Computed values

When Si substituting for In at an intrinsic stacking fault (ISF) on (111) in indium(III) phosphide (InP) [F-43m, no. 216] (charge +1, relative to its site in the bulk on the polar fault's lower-energy side) is calculated with PBEsol on rescaled r2SCAN geometries (VASP) (remark: not checked against measurements; uncertain by about 0.005 eV from the potential step across the fault), the relative energy of the site with local hexagonal stacking 0.4 Å from the fault midplane on the cation-face side is 0.026 eV, the segregation energy E_seg (negative if favourable) in locally hexagonal stacking, 3.0 Å from the fault centre on the anion-face side is 0.056 eV and the site energy at 3.9 Å from the fault center toward the cation face (cubic stacking) is -0.008 eV.

When a freestanding 0.45-nm-thick (110)-oriented thin film of titanium mononitride (TiN) [Fm-3m, no. 225] (3 atomic layers, 300 K, current along [1-10], by projection on atomic spheres) is calculated with DFT-r2SCAN, the ballistic conductance projected onto layer 1 from the top (Ti + N), normalized to the total is 41.1 % and the ballistic conductance projected onto layer 2 from the top (Ti + N), normalized to the total is 17.7 %.

When the aqueous cleavage of the Si-O bond of SiF3-OSi(CH3)3 (a cluster model of a silylated oxide or low-k film) by F⁻ (3 further explicit waters, etchant at 1 mol/L, associative path) is calculated with ωB97M-V/C-PCM//B3LYP-D4 (remark: this method missed its lab check), the Gibbs free energy of activation ΔG‡ at 25 °C for the greatest climb from the reactants or any previously reached minimum is 48.0 kJ/mol and the log10 of the Eyring rate constant per bond (s⁻¹) at 25 °C and 1 M etchant is 4.4.

When the reaction Zn-O + HF → Zn-F + H-O of one molecule with one Zn-O bond in vitreous InGaZnO4 (at one 1.99 Å bond picked as typical, with the attacked Zn bonded to 4 O, and the leaving O to 3 Zn and 1 In at angles of 107°, 108° and 126° to the bond) is calculated with rev-vdW-DF2 on r2SCAN+rVV10 geometries (remark: the same calculation in r2SCAN+rVV10 missed its lab check on reaction energies; a learned potential made the glass; other bonds change too; the search is unsure in glasses with a metal; the molecule falls apart with no barrier), the energy change on reaction, starting from the free gas and the gas-free glass (negative when favoured) is 0.46 eV.

We ran r2SCAN+rVV10//rev-vdW-DF2 on MoO(OH)Br2* + H* → MoOBr2* + H2O* on Mo(321) (remark: this method puts whole depositions too far uphill; a pose with a barely broken bond is lower) and found that its ΔEr (each adsorbed species calculated separately) is 1.33 eV.

When an In atom (bonded to 6 O at 2.06 to 2.38 Å) in a-InGaZnO (In:Ga:Zn = 10:1:1) (defect-free, quenched sample 1) is calculated with HSE06 on r2SCAN geometries (remark: such values missed their lab check, which had only other elements; a learned potential made the glass), the ¹¹⁵In NMR quadrupolar coupling parameter C_Q is 242 MHz.

We ran scalar-relativistic PBE0 on a single gas-phase pair of neutral Br atoms (lowest electronic state found, relative to the separate atoms) (remark: not checked against measurements) and found that its two-body interaction energy at 0.7 Å separation is 614.6 eV, its two-body interaction energy at 0.8 Å separation is 368.9 eV, its two-body interaction energy at 0.9 Å separation is 234.4 eV, its two-body interaction energy at 1 Å separation is 153.9 eV, its two-body interaction energy at 1.1 Å separation is 101.9 eV and its two-body interaction energy at 1.2 Å separation is 67.04 eV.

We ran r2SCAN+rVV10 on a vacancy of Hf beside a vacancy of S in free-standing monolayer 1T-HfS2 (remark: one charge is never the lowest in HSE06 (negative U); such values missed their lab check) and found that its acceptor ionization energy (0/-) is 1.44 eV, its trap depth Ec − Et (0/-) is 0.19 eV, its defect level ε(0/-1) with respect to the vacuum level is -5.27 eV, its trap level Et − Ev (-/2-) is 1.03 eV, its trap depth Ec − Et (-/2-) is 0.60 eV and its defect level ε(-1/-2) with respect to the vacuum level is -5.68 eV.

When an In atom (bonded to 5 O and 1 H; to 5 O without the defect; 1.94 Å from the defect) at an O vacancy holding one H (charge +1; as H on metal; the missing O was bonded to 1 In, 2 Ga and 1 Zn; nearest metals Zn at 1.9 Å, In at 2.0 Å, Ga at 2.4 Å, Ga at 2.9 Å and Ga at 3.2 Å) in a-InGaZnO (In:Ga:Zn = 1:2:1) is calculated with HSE06 on r2SCAN geometries (remark: such values missed their lab check, which had only other elements; a learned potential made the glass; includes a lasting rearrangement of the glass; the sign means little, as η is near 1), the ¹¹⁵In NMR quadrupolar coupling parameter C_Q is -100 MHz.

When an O vacancy near the interface of amorphous SiO2 on amorphous InGaZnO4 (1.3 Å into the amorphous SiO2 from interface 2, total charge +1, reaction: among the atoms of Si-H-Si, a step that breaks In-O, Zn-O, Zn-O, O-Si and Si-H and forms In-O, Zn-O, Si-Si and O-H) is calculated with DFT-r2SCAN (remark: one path at one site in one model; the products have a lower arrangement; not checked against measurements), the reaction energy (negative = exothermic) is 2.85 eV.

We ran r2SCAN + a Boltzmann size-effect model on Re2C [P63/mmc, no. 194] (averaged over orientations, single crystal with fully diffuse surfaces) (remark: not checked against measurements; its bulk resistivity comes from a calculation that missed its lab check) and found that its ρ_film (5 nm, 295 K) is 21.2 μΩ cm, its ρ_film (10 nm, 295 K) is 15.3 μΩ cm, its ρ_film (20 nm, 295 K) is 12.0 μΩ cm and its ρ_film (50 nm, 295 K) is 10.0 μΩ cm.

We ran r2SCAN+rVV10 on the ligand transfer O* + NbCl5 → O-NbCl4* + Cl*, which hands Cl to a top Hf atom (originally bonded to 5 O) on clean amorphous HfO2 surface (1.19 nm² cell) (remark: one patch of a glass that a learned potential made) and found that its bond length of the newly formed Cl–Hf bond in the product state is 2.39 Å and its bond length of the newly formed Nb–O bond in the product state is 1.80 Å.

We ran LAK on r2SCAN geometries on a Ga atom (neighbours O at 1.88, 1.88 and 1.89 Å; nearest metal Ga at 2.80 Å; 2.16 Å from the defect) with the most spin in its sphere at an O vacancy holding one H (charge 0; as H on metal; the missing O was bonded to 3 Ga; nearest metals Ga at 1.7 Å, Ga at 2.2 Å, Ga at 2.4 Å, Ga at 3.1 Å and Zn at 3.5 Å) in a-GaZnO (Ga:Zn = 5:1) (remark: not checked against measurements; a learned potential made the glass; the isotropic part lacks core polarization; this form is never the stable one in HSE06) and found that its ⁶⁹Ga Fermi-contact hyperfine constant is 4005 MHz, its ⁶⁹Ga hyperfine tensor eigenvalue closest to zero is 3921 MHz, its principal ⁶⁹Ga hyperfine coupling constant of intermediate magnitude is 3923 MHz and its ⁶⁹Ga hyperfine coupling Azz (largest-magnitude principal value) is 4172 MHz.

When the etch step *NiCl + *Cl → NiCl2(g) (the Ni is an adatom, and takes Cl from the terrace) on NiAl(110) with 6.5 Cl per nm² on its terrace (0.92 nm² cell) is calculated with rev-vdW-DF2//r2SCAN+rVV10 (remark: not checked against measurements; the open-shell product is less sure), the max_(i<j) (Ej − Ei) along the reaction path, including desorption is 3.03 eV.

When acetylacetone (enol) adsorbed on bare α-quartz SiO2(0001), closed by siloxane bridges (coverage 0.70 per nm², intact) is calculated with RPBE-D3//r2SCAN+rVV10 (remark: not checked against measurements), the Ead (negative values indicate attraction to the surface) is -0.47 eV.

We ran BEEF-vdW on rescaled rev-vdW-DF2 geometries on Sn-substituted CoSi2(111) (Si-terminated, one Si → Sn, site depth 6.1 Å) (remark: the same calculation in rev-vdW-DF2 missed its lab check on pure metals; the thin clean slab is slightly more stable with its upper planes slid) and found that its substitution energy E_sub (Sn from solid α-Sn, Si to solid Si) is 1.80 eV.